DFT results

Cu$_{2}$MoCl$_{6}$ [R-3], sheet, 1 ML / r2SCAN+D3(BJ) / cleavage energy E$_{cl}$ 0.3 J/m²
MgRu$_{2}$Sn$_{2}$ [P4/mbm], (100) surface plane, film thickness 11.2 Å / TM / density of states N(E) averaged over approximately E$_{F}$ ± 0.2 eV 0.683 states/eV per atom
NbSe4 [P4/mcc], (100) surface, 11.8 Å film / DFT (PBEsol) / E$_{vac}$ − E$_{F}$ 5.3 eV
In$_{8}$Te$_{2}$Se$_{3}$S$_{3}$ [Pm], substitutional zinc impurity at the indium site (site 3 of 8), 1-in-16 replacement / r2SCAN+D3(BJ) / calculated maximum gap around the Fermi energy 0.676 eV / calculated energy of the lowest unoccupied state relative to the highest occupied state 0.000 eV
B$_{4}$P$_{3}$N [Imm2] / RPA@r2SCAN (remark: doubtful: the cell and its end members may not have kept one structure) / formation energy referenced to the Fmm2 phases of BN and BP 186.1 meV/atom
CoNi2Al2, (10-11) film, about 9 Å thick (on the ordered crystal's own axes) / DFT (PBEsol) / E$_{vac}$ − E$_{F}$ 4.4 eV
Ag$_{2}$HgGeS$_{4}$ [I-42m], substitutional oxygen impurity at the sulfur site, 1-in-16 replacement / r2SCAN meta-GGA / length of lattice vector a 5.593 Å / length of lattice vector c 11.56 Å / average of the 4 shortest interatomic distances from the doping site 2.300 Å / volume change per atom -2.408 %
HfZr3N4 [P4/mmm], (110) surface, 9.1 Å film / HSE06 hybrid DFT (remark: doubtful: it includes the strain energy of another functional's geometry) / surface formation energy 1.6 J/m²